Computed values

[HSE06-D3(BJ)//r2SCAN+rVV10] HfF4(100), reaction Hf(CH3COO)2* + F* + CH3COOH(g) → Hf(CH3COO)3* + HF(g) at a top Hf atom (originally bonded to 6 F), 1.52 nm² cell (remark: not checked against measurements): energy of reaction for ligand uptake = -0.36 eV
[r2SCAN+rVV10] free-standing (111) slab of polar orthorhombic (Pca21) Hf₀.₅Zr₀.₅O₂ with 5 cation layers, c-axis polarization, alternating hafnium and zirconium planes, uptake of 4 H₂O per face, negative face gaining 1 H⁺ from the positive face, both per 45 Å² cell (remark: not checked against measurements; some molecules are loosely bound and turn easily; sensitive to the arrangement of H): ΔE_vac (P+ surface minus P− surface) = 0.68 eV, ΔIP vs. bare film (bulk VBM reference, mean of both surfaces) = -1.72 eV
[ωB97M-V/SMD//B3LYP-D4] first transition state in the aqueous cleavage of the Si-C bond of SiF3-CH(SiH3)2 (a cluster model of SiC or SiCO) by F⁻, 3 further explicit waters, etchant at 1 mol/L, associative path; at this point: Si-F forms and Si-O forms: Si-C WBO (bond to leaving group) = 0.74, q_IAO(central Si) = 1.93 e, leaving C atom charge (IAO) = -1.31 e
[RPBE//rev-vdW-DF2] surface reaction CN* → C* + N* over the Si-terminated (110) plane of Mo₅Si₃ (remark: not checked against measurements): reaction energy with each species adsorbed separately = 0.29 eV
[CCSD(T)//PBE0-D3(BJ)] gas-phase reaction PH2(tBu) → PH2 + tBu: BDE_298 = 276.6 kJ/mol
[RPBE on r2SCAN geometries] ZrN (Fm-3m), Ru migration by the vacancy mechanism, on Zr's site, paired with a vacancy of Zr (remark: not checked against measurements; a lower path may be missing; activation energies built on it missed their lab check): E_m (3D) = 2.38 eV, E_saddle,max (solute hops) − E_min (solute–vacancy pair) = 2.38 eV
[ωB97M-V/SMD//B3LYP-D4] the aqueous cleavage of the Si-O bond of Si(OH)3-OAs(OH)2 (a cluster model of arsenic-doped oxide) by H3PO4, 3 further explicit waters, etchant at 1 mol/L, associative path (remark: this method missed its lab check): overall free-energy barrier ΔG‡ (25 °C, largest climb from the reactants or any earlier minimum) = 63.7 kJ/mol, decadic logarithm of the Eyring–Polanyi rate per bond in s⁻¹ at 25 °C with etchant at 1 mol dm⁻³ = 1.6, log10 k_Eyring (second order, per bond, k in L mol⁻¹ s⁻¹, dilute limit, 25 °C) = 1.6
[harmonic transition-state theory on optB88-vdW//rev-vdW-DF2] SiHCl₃* → SiHCl₂* + Cl* on Si-terminated TiSi(210) (b < c < a) (remark: the same calculation in rev-vdW-DF2 missed its lab check on barriers; the barrier may be too low, as DFT didn't follow the whole path): log10 of the forward rate constant in s⁻¹ at 200 °C = 10.8, log10 of the forward rate constant in s⁻¹ at 300 °C = 11.1, log10 of the forward rate constant in s⁻¹ at 400 °C = 11.3, log10 of the reverse reaction rate per site in s⁻¹ at unit coverages and 300 °C = 4.3, log10 of the probability of reaction per surface impingement from the gas at 300 °C = 0.0
[RPBE//rev-vdW-DF2] F atom transfer from adsorbed SiHF to the Si-terminated (112) surface of tetragonal WSi₂, leaving SiH* (remark: not checked against measurements; the surface itself rearranges): reaction energy with each species adsorbed separately = -0.35 eV
[r2SCAN on r2SCAN+rVV10 geometries] amorphous Al2O3 with 7.2 OH per nm², surface O atom (bonded to H and 2 Al; donating an H bond to O; 2.5 Å below the adsorbate-free surface's top heavy atom) beside intact adsorbed SiH3Cl, coverage 0.90 per nm² (remark: one small patch, and a learned potential made the glass; the surface is metastable, as it has a lower form; a bond of the surface opens): ground-state Bader charge of O = -1.56 e, Bader charge on O in the core-hole state, including the charge of the hole = -0.92 e
[HSE06 ΔSCF on r2SCAN geometries] amorphous GaZnO_x (Ga/Zn = 1/2), Zn atom (with a share of the trapped electrons; neighbours O at 2.00, 2.01 and 2.04 Å; nearest metal Ga at 2.36 Å; 4.55 Å from the defect) at interstitial H (charge -1; as a hydroxyl; nearest metals Ga at 2.3 Å, Ga at 2.5 Å, Ga at 2.6 Å, Zn at 3.1 Å and Zn at 3.1 Å) (remark: not checked against measurements; a learned potential made the glass; metals trap two of the electrons, and in HSE06 such forms are almost never as stable as charge +1; without the cell's charged background, about 0.2 eV higher per unit of positive charge): E_B(Zn 2p) − ⟨E_B(Zn 2p, defect-free film)⟩ = -0.49 eV
[LAK on r2SCAN geometries] amorphous InGaZnO4, Ga atom (bonded to 4 O; 3.52 Å from the defect) at an O vacancy holding one H (charge +1; as H on metal; the missing O was bonded to 3 In and 1 Zn; nearest metals Zn at 1.9 Å, In at 2.0 Å, In at 2.4 Å, In at 2.4 Å and Ga at 3.5 Å) (remark: such values missed their lab check; a learned potential made the glass): C_Q(⁷¹Ga) = -9.7 MHz
[rev-vdW-DF2] bare (110)-oriented tungsten surface, ordered monolayer of the thiol C12H23F3S (R-SH → RS* + ½ H2, R = 12,12,12-trifluorododecyl), areal density 3.54 nm⁻², 1-molecule supercell (remark: not checked against measurements): monolayer formation energy per molecule from the uncoated substrate and the vapor (negative values favorable) = -3.39 eV, monolayer formation energy per unit area from the uncoated surface and the gas (negative if favourable) = -12.0 eV/nm², work function Φ of the uncoated substrate = 5.07 eV
[r2SCAN+rVV10] Ta_5 cluster adsorbed on Al(111), energetically preferred 3D or upright adsorption geometry: closest Ta···Ta contact within the cluster = 2.54 Å, shortest distance to a surface Al atom = 2.56 Å, m_s of the cluster (Hirshfeld, net) = 0.4 μ_B, binding energy of the cluster to the surface, relative to the free cluster in the same frozen geometry (positive if bound) = 10.51 eV
[rev-vdW-DF2] surface reaction CH₃NH₂_ads → CH₃_ads + NH₂_ads at the Co/Si-terminated (110) surface of CoSi₂ (remark: this method missed its lab check): forward barrier E_a,fwd, referenced to the adsorbed reactant = 1.93 eV, apparent activation barrier, referenced to the gas-phase reactant = 0.72 eV
[optB88-vdW//rev-vdW-DF2] the reaction CH3CH2CH2C* → CH3CH2CHC* + H* on Ni/Si-terminated NiSi(111) (remark: not checked against measurements): reaction energy with each species adsorbed separately = -0.32 eV
[PBEsol ΔSCF on r2SCAN+rVV10 geometries] distorted cubic TaN(100) without adsorbates, C atom (bonded to H, C and N, and to Ta of the surface; one of 2 alike) of intact adsorbed pyridine, adsorbed at a surface density of 0.65 × 10¹⁴ per cm² (remark: not checked against measurements; the thin slab distorts; the surface is metastable, as it has a lower form; the slab is probably too thin, so it may be 0.4 eV off): core-level C 1s binding-energy shift (relative to C bonded to H, N and C in gaseous pyridine, after adding the adsorbate-free surface's work function) = -2.58 eV
[PBEsol on HSE06 geometries] α-quartz SiO2 (P3221), C on O's site next to Ga on Si's site, charge -1, spin 1, about C1 symmetry, nucleus: O with 2 Si at 1.62 to 1.63 Å, 2.75 Å from the atom with the most spin: ¹⁷O Fermi contact term = -0.78 MHz, anisotropic ¹⁷O hyperfine coupling constant b (A∥ = a + 2b) = -1.87 MHz, ¹⁷O NQCC = -4.66 MHz, ∫(ρ↑ − ρ↓) dV over the atom's Voronoi cell = 0.029 electrons
[optB88-vdW//rev-vdW-DF2] decomposition of surface-bound CH₃NC to surface-bound CH₂NC and hydrogen adatom on Mo(110) (remark: not checked against measurements): reaction energy with each species adsorbed separately = 0.08 eV
[r2SCAN+rVV10//rev-vdW-DF2] the reaction CH3CHCH* → CH3CCH* + H* on N/Ti-terminated TiN(100) (remark: the same calculation in rev-vdW-DF2 missed its lab check): forward barrier E_a,fwd, referenced to the adsorbed reactant = 1.68 eV
[HSE06 hybrid DFT] Mo adatom on free-standing monolayer 2H-WS₂ (remark: the same atoms are lower as another defect; not checked against measurements): neutral-state formation energy with body-centred cubic molybdenum as the reference phase = 4.91 eV
[r2SCAN + defect scattering theory] ZrSi₂ (No. 63), C at an interstitial site (remark: not checked against measurements): orientationally averaged specific residual resistivity (dilute limit) = 42.1 μΩ cm per at.%, Δρ_0,a/c in the dilute limit = 22.6 μΩ cm per at.%, residual resistivity increase per at.% of defects along [010], dilute limit = 67.3 μΩ cm per at.%, residual resistivity increase per at.% of defects along [001], dilute limit = 36.5 μΩ cm per at.%
[RPBE//r2SCAN+rVV10] bare MgO(100), reaction MgCl2(PMe3)* + 2 H* (on O) → Mg vacancy holding 2 H + MgCl2(PMe3)(g) at a top Mg atom (originally bonded to 5 O), 1.41 nm² cell (remark: not checked against measurements; a state may be metastable): desorption energy of the volatile etch product = 1.16 eV
[r2SCAN meta-GGA] m-HfO₂, complex formed by the O vacancy and an In-on-Hf substitution, charge -1, on the O site with 3 Hf at 2.04 to 2.14 Å, atom: In with 4 O at 2.18 to 2.45 Å, part of the defect: ground-state Bader charge of In = 0.95 e